Q: What does r²SCAN give for Cs2K2OI2 (I4/mmm, no. 139)?
A: The electron effective mass is 0.36 m_e.

Q: What does GGA-PBEsol give for TaNbWAg3 (Pm, no. 6)?
A: The formation energy per atom is 0.4 eV per atom.

Q: What does rMS-RPBEl give for MoVSe4 (P-6m2) (on the lattice of MoVS4)?
A: The DOS within ~0.2 eV of EF is 0.175 states/eV per atom, the DOS spin polarization near EF is -14.53 % and the maximum atom-resolved spin moment is 0.894 μB.

Q: What does r²SCAN give for NiCo2Ga3 (P4/mmm, no. 123)?
A: The V/N is 12 Å³/atom.

Task: estimate the HSE result for Mg2Pd (I4/mmm, no. 139).
Answer: lowest zone-center optical phonon frequency (negative if imaginary) 164.9 cm^-1

Q: What does r2SCAN+D3(BJ) give for AcScSeO6 (P312, no. 149) (in the AcScTeO6 lattice)?
A: The lowest zone-center optical phonon frequency (negative if imaginary) is 94.42 cm^-1, the mean electronic dielectric constant ε∞ is 3.808, the isotropically averaged refractive index n(λ → ∞) is 1.951 and the optical anisotropy Δn (ne − no) is -0.127.

Q: What does GGA-PBEsol give for HfTiMoCu (P4mm)?
A: The elastic stiffness c13 is 107.7 GPa, the elastic stiffness c33 is 208.6 GPa, the elastic stiffness c44 is 51.14 GPa, the free-carrier plasma energy averaged over all directions is 4.696 eV, the ωp (basal plane) is 4.833 eV and the intraband plasma energy for polarisation parallel to the c axis is 4.410 eV.

Q: What does PET-OMAD-S (machine-learned potential) give for SrMg2InZn (I4mm, no. 107)?
A: The modulus of rigidity (Hill average) is 11.29 GPa, the Young's modulus (Voigt–Reuss–Hill average) is 30.72 GPa, the elastic stiffness c11 is 39.17 GPa, the elastic stiffness c12 is 37.25 GPa, the elastic stiffness c13 is 30.59 GPa and the elastic stiffness c33 is 57.31 GPa.

Task: estimate the GGA-PBEsol result for Sn3AuN (Pm-3m, no. 221).
Answer: modulus of rigidity (Hill average) 10.33 GPa, Young's modulus (Voigt–Reuss–Hill average) 29.46 GPa, elastic stiffness c11 85.05 GPa, elastic stiffness c12 56.95 GPa, elastic stiffness c44 8.39 GPa and ν_VRH 0.426

Task: estimate the PET-OMAD-S (machine-learned potential) result for CaAgAl4 (F-43m, no. 216) (remark: without LO-TO splitting).
Answer: highest optical phonon frequency at Γ 401 cm^-1

Q: What does r²SCAN give for La3Fe2RuCo6 (C2/m, no. 12)?
A: The theoretical VBM–CBM gap is 0.0 eV.

Task: estimate the GGA-PBEsol result for ordered Mg0.5Hg0.5S (R3m, no. 160).
Answer: lowest zone-center optical phonon frequency (negative if imaginary) 43.02 cm^-1